DFT results

When Bi2ScO4Br in P4/mmm, #123 is calculated with r2SCAN with spin-orbit coupling, the r2SCAN spin splitting at the valence band maximum is 0.000 meV, the Rashba parameter at the VBM (r2SCAN) is 0.00 eV Å, the r²SCAN spin-splitting energy ΔE at the CBM is 0.000 meV, the CBM Rashba splitting parameter calculated with r²SCAN is 0.00 eV Å and the r2SCAN VBM valley splitting is 0.000 meV.

We ran r2SCAN with spin-orbit coupling on BaPoO3 in P4/mbm and found that its r2SCAN spin splitting at the valence band maximum is 0.000 meV, its Rashba parameter at the VBM (r2SCAN) is 0.00 eV Å, its r²SCAN spin-splitting energy ΔE at the CBM is 0.000 meV, its CBM Rashba splitting parameter calculated with r²SCAN is 0.00 eV Å and its r2SCAN VBM valley splitting is 0.000 meV.

When wurtzite-derived Mg2SbN3 is calculated with r2SCAN with spin-orbit coupling, the r2SCAN spin splitting at the valence band maximum is 0.000 meV, the Rashba parameter at the VBM (r2SCAN) is 0.00 eV Å, the r²SCAN spin-splitting energy ΔE at the CBM is 0.000 meV, the CBM Rashba splitting parameter calculated with r²SCAN is 0.05 eV Å and the fraction of the CBM spin texture along a single axis (r2SCAN) is 64 %.

We ran r2SCAN with spin-orbit coupling on Mg3BiSb in P3m1 and found that its r2SCAN spin splitting at the valence band maximum is 33 meV, its Rashba parameter at the VBM (r2SCAN) is 0.81 eV Å, its fraction of the valence-band-edge spin texture along a single axis (r2SCAN) is 50 %, its overall weight of one spin axis in the VB-edge spin texture with the r2SCAN meta-GGA is 50 % and its r²SCAN spin-splitting energy ΔE at the CBM is 3 meV.